Simulation summary

* TiV₂Co₃Sb₃ in #44: PBE density ρ 7.65 g/cc, signed distance to the hull of all other phases (positive above) 24 meV per atom, crystal binding energy relative to isolated atoms 4.68 eV atom⁻¹, N(E_F) 1.05 per eV per atom
* ZrReSi in #189: r2SCAN density ρ 10.56 g/cc, crystal binding energy relative to isolated atoms 6.80 eV atom⁻¹, N(E_F) 0.25 per eV per atom
* KF in Fm-3m: r²SCAN+rVV10 density ρ 2.62 g/cc, signed distance to the hull of all other phases (positive above) -562 meV per atom, crystal binding energy relative to isolated atoms 3.87 eV atom⁻¹; vs expt.: density 2.5 g/cm³ (NaCl structure), cohesive energy 731 kJ/mol (heats of formation)
* LiSrNiF₆ in #47: r²SCAN+U density ρ 3.92 g/cc, signed distance to the hull of all other phases (positive above) 65 meV per atom
* SbSI (antimony sulphoiodide) in #146: r2SCAN density ρ 3.97 g/cc, crystal binding energy relative to isolated atoms 2.59 eV atom⁻¹; vs expt.: SbSI (phase not stated): density 5.2 g/cm³ (X-ray)
* CsGaF₃ in #225: r2SCAN density ρ 4.82 g/cc, signed distance to the hull of all other phases (positive above) 88 meV per atom, crystal binding energy relative to isolated atoms 3.99 eV atom⁻¹
* Pb₄MnO₅ in #63: r²SCAN+U density ρ 6.06 g/cc, signed distance to the hull of all other phases (positive above) 59 meV per atom
* Ta₄Rh₅Si₃ in #6, no spin: PBE density ρ 12.12 g/cc, crystal binding energy relative to isolated atoms 6.89 eV atom⁻¹, N(E_F) 0.62 per eV per atom